r²SCAN+rVV10 run on (HBr)2(HI) (space group Cmc21) finished: energy above hull = 10 meV/atom, cohesive energy = 2.07 eV/atom, density = 3.34 g/cm³, formation energy with spin-orbit coupling = -0.161 eV/atom